[GGA-PBEsol] CuAl3As2Se2 in P-4m2, As-site S, 1 in 8: calculated maximum gap around the Fermi energy = 0.704 eV, calculated E_LUMO − E_HOMO = 0.000 eV
[LDA] VMo3 in Immm, (010) surface plane, 8.7 Å film (remark: doubtful): D(E) averaged from about 0.2 eV below to about 0.2 eV above EF = 0.789 states/eV per atom
[r2SCAN+SOC] Au2Al in Pnma, (001) surface plane, 4.4 Å film (remark: doubtful: it includes the strain energy of another functional's geometry): E_surf = 1.21 J/m²
[HSEsol] ordered In0.5Al0.5N in Pna21, (010) surface plane, 6.6 Å film: EA = 3.83 eV